{"compound": "reaction HCl* → Cl* + H* on Si-terminated NbSi2(10-12) precovered with 9.1 Cl per nm²", "system": "1.53 nm² cell", "method": "rev-vdW-DF2", "remark": "the layer has a lower arrangement that the search missed; the surface itself rearranges; counts from the reactant's rearranged layer; the search may have missed a lower arrangement of the layer; may include a further rebuilding of the surface", "transition-state Cl–H bond length for the bond being broken [Å]": 1.48, "absolute value of the transition-state imaginary frequency, frozen slab [1/cm]": 272, "net Bader charge of the adsorbate at the transition state [e]": -0.25, "zero-point vibrational energy correction to the forward reaction barrier [eV]": -0.07}